The (100) surface of NaAg4Ga2 in P42/mnm was studied in r²SCAN, where its γ_surf equals 0.69 J m-2.
RuZnLaSrO6(010) in #7 was studied in r²SCAN, where its γ_surf equals 1.23 J m-2.
Within r²SCAN, GaHg2CuS4(110) in #121 is found to have a γ_surf of 0.37 J m-2.
Within r²SCAN, Li2GeSe3(110) in #36 is found to have a γ_surf of 0.32 J m-2.
Within r²SCAN, the (210) surface of HgSiN2 in Pna21 is found to have a γ_surf of 1.33 J m-2.
The (213) surface of Hf2Ni2Rh4B in I4/mmm was studied in r²SCAN, where its γ_surf equals 2.67 J m-2.
Within r²SCAN, Bi4ThY3(010) in #65 is found to have a γ_surf of 0.56 J m-2.
Within r²SCAN, SnAg2Mg(211) in #225 is found to have a γ_surf of 0.48 J m-2.
PtSc2(101) in #62 was studied in r²SCAN, where its γ_surf equals 1.48 J m-2.
The (100) surface of α-SnSe in Pnma was studied in r²SCAN+rVV10, where its γ_surf equals 0.27 J m-2.
Within r²SCAN, the (31-1) surface of GeMoO4 in C2/m is found to have a γ_surf of 1.10 J m-2.
The (112) surface of Al2SbP in I-42d was studied in r²SCAN+rVV10, where its γ_surf equals 1.06 J m-2.
Within r²SCAN, AlCd8Au6(2-1-13) in #148 is found to have a γ_surf of 0.68 J m-2.
The (10-1) surface of KNd(CO3)2 in Pc was studied in r²SCAN+rVV10, where its γ_surf equals 0.59 J m-2.
The (130) surface of ThRe2Al10 in Cmcm was studied in r²SCAN, where its γ_surf equals 1.66 J m-2.
Sc5Ge3(10-10) in #193 was studied in r²SCAN, where its γ_surf equals 1.59 J m-2.
Bi3In3La2(011) in #47 was studied in r²SCAN+rVV10, where its γ_surf equals 0.76 J m-2.
The (105) surface of NaGd2Te3 in Immm was studied in r²SCAN, where its γ_surf equals 0.45 J m-2.
Within LDA, the (112) surface of D023-ZrGa3 in I4/mmm is found to have a γ_surf of 1.48 J m-2.
The (100) surface of SrRuSi2 in P21/m was studied in r²SCAN, where its γ_surf equals 1.10 J m-2.
Within r²SCAN+rVV10, BeGeAsP(010) in #9 is found to have a γ_surf of 1.15 J m-2.
Within r²SCAN, Al4C3(10-10) in #186 is found to have a γ_surf of 1.65 J m-2.
Within r²SCAN+rVV10, CrVO4-type TlPO4(011) is found to have a γ_surf of 0.87 J m-2.
Within r²SCAN, the (100) surface of BaAu3Cd2 in Cmcm is found to have a γ_surf of 0.65 J m-2.